{"formula": "SrGe2Br5Cl", "sg": "Cm", "xc": "HSE06 hybrid DFT", "remark": "doubtful: it includes the strain energy of another functional's geometry", "mixing energy relative to SrGe2Br6 and SrGe2Cl6 in the C2/m structure [meV per atom]": 4.617}